Rb4MgF6 [R-3c, No. 167] by r2SCAN shifted to the HSE06 gap => refractive index at 589 nm (E ⊥ c) 1.43, n (E ∥ c, λ = 589 nm) 1.44
MnHCl4 [C2/c, No. 15] by r2SCAN+U+rVV10 shifted to the HSE06 gap => refractive index along the b axis at 589 nm 1.73, index of refraction at 589 nm along a principal axis tilted 20° from a 1.88, index of refraction at 589 nm for light polarized 25° from the c-axis 2.34
BaPtV2O8 [P-3, No. 147] by r2SCAN shifted to the HSE06 gap => refractive index at 589 nm (E ⊥ c) 2.27, n (E ∥ c, λ = 589 nm) 2.23
Li3Y2ScSe6 [C2/m, No. 12] by r2SCAN shifted to the HSE06 gap => refractive index n for 589 nm light polarised normal to (001) 2.57, refractive index along the b axis at 589 nm 2.74, refractive index na at 589 nm 2.74